First-principles data

Formula; Symmetry; System; Theory; Remark; Result
monoclinic O2Zr; -; Se atom occupying an O lattice site (Se_O), O site with 4 Zr ligands, mean bond length 2.21 Å, net spin moment 0 μB when the charge is +4 and 1 μB when it is +3, metastable geometry at charge +3; DD-r²SCAN; "it has rearranged away from the named sites; one charge is never the lowest (negative U)"; "mass-weighted displacement ΔQ between the charge states (+4/+3) 3.97 amu^½ Å; largest displacement of an atom between the charge states (+4/+3) 0.35 Å"
4H-CSi; -; vacancy–As complex (V_Si–As_Si), hk configuration on the Si sublattice, M = 2 μB (q = +1) and 3 μB (q = 0), metastable geometry in the +1 charge state; DFT (r2SCAN); "the same atoms are lower as another defect; may be a broken-symmetry spin state; the spin is unsure"; "mass-weighted displacement ΔQ between the charge states (+1/0) 0.77 amu^½ Å; largest displacement of an atom between the charge states (+1/0) 0.10 Å"
zinc-blende InP; F-43m; Bi on In's site, net spin 1 μB at charge +1 and 0 μB at charge 0; DFT (r2SCAN); -; "mass-weighted displacement ΔQ between the charge states (+1/0) 1.43 amu^½ Å; largest displacement of an atom between the charge states (+1/0) 0.06 Å"
baddeleyite-type HfO2; -; H–W complex (H_i–W_Hf), spin state with total moment 1 μB for defect charge 0 and 2 μB for defect charge -1; DFT (r2SCAN); -; "mass-weighted displacement ΔQ between the charge states (0/-1) 3.26 amu^½ Å; largest displacement of an atom between the charge states (0/-1) 0.27 Å"
alpha-Al2O3; R-3c, #167; Hg atom occupying an Al lattice site (Hg_Al), spin state with total moment 2 μB for defect charge +1 and 1 μB for defect charge 0; DD-r²SCAN; -; "mass-weighted displacement ΔQ between the charge states (+1/0) 2.09 amu^½ Å; largest displacement of an atom between the charge states (+1/0) 0.13 Å"
zinc-blende GaAs; F-43m; Ir on Ga's site, net spin 1 μB at charge +1 and 2 μB at charge 0; hybrid DFT (HSE06); the spin is unsure; "mass-weighted displacement ΔQ between the charge states (+1/0) 2.56 amu^½ Å; largest displacement of an atom between the charge states (+1/0) 0.11 Å"
α-GaN; -; H–F complex (H_i–F_i), net magnetization 1 μB (q = +1), 0 μB (q = 0), metastable geometry for q = 0; DD-r²SCAN; the same atoms are lower as another defect; "mass-weighted displacement ΔQ between the charge states (+1/0) 5.26 amu^½ Å; largest displacement of an atom between the charge states (+1/0) 0.57 Å"
C-type O3Y2; -; Co atom occupying an Y lattice site (Co_Y), on Y bonded to 6 O at 2.28 Å on average, magnetization 4 μB per cell at charge 0 and 3 μB per cell at charge -1; hybrid DFT (HSE06); -; "mass-weighted displacement ΔQ between the charge states (0/-1) 1.93 amu^½ Å; largest displacement of an atom between the charge states (0/-1) 0.25 Å"
Si-I; -; Te–Sb complex (Te_Si–Sb_Si), spin state with total moment 1 μB for defect charge +2 and 0 μB for defect charge +1; DD-r²SCAN; "it has rearranged away from the named sites; the pair isn't bound at some charges"; "mass-weighted displacement ΔQ between the charge states (+2/+1) 12.21 amu^½ Å; largest displacement of an atom between the charge states (+2/+1) 0.85 Å"
rutile (O2Ti); -; Mo atom occupying a Ti lattice site (Mo_Ti), spin state with total moment 0 μB for defect charge +2 and 1 μB for defect charge +1; HISS; depends on the cell's size; "mass-weighted displacement ΔQ between the charge states (+2/+1) 2.79 amu^½ Å; largest displacement of an atom between the charge states (+2/+1) 0.14 Å"
monoclinic GaInO4Zn; P2/m, #10; vacancy–Sn complex (V_Ga–Sn_Ga), cation-ordered cell, M = 2 μB at charge 0, M = 1 μB at charge -1; HISS; "one charge is never the lowest (negative U); the spin is unsure"; "mass-weighted displacement ΔQ between the charge states (0/-1) 3.69 amu^½ Å; largest displacement of an atom between the charge states (0/-1) 0.28 Å"
oxygen interstitial close to the amorphous HfO2/amorphous InGaZnO4 interface; -; 1.1 Å into the amorphous HfO2 from interface 2, bonded to 1 Hf + 1 O + 1 Zn at charge +2, bonded to 3 Hf at charge -2; hybrid DFT (HSE06); "one site in one model; a metastable level; this method missed its lab check; includes rebonding"; mass-weighted displacement ΔQ between the charge states (-1/-2) 6.9 amu^½ Å
oxygen interstitial close to the amorphous HfO2/amorphous In2O3 interface; -; 5.0 Å from interface 2 in a-In2O3, coordinated by 2 In and 1 O in the +2 charge state and by 3 In in the -2 charge state; hybrid DFT (HSE06); "one site in one model; the glass itself may hold the carrier; includes a wider rearrangement of the stack; the defect moves or rebonds away from this site; not converged with the cell's size; its depth differs with its charge; this method missed its lab check; includes rebonding"; mass-weighted displacement ΔQ between the charge states (+2/0) 40.7 amu^½ Å